Simulation summary

Experimentally, CsK2Sb (Fm-3m) has a band gap of 1.0 eV (cubic, p-type photocathode). According to DFT (r2SCAN), cubic CsK2Sb (space group Fm-3m, cubic) has a calculated bandgap of 1.6 eV.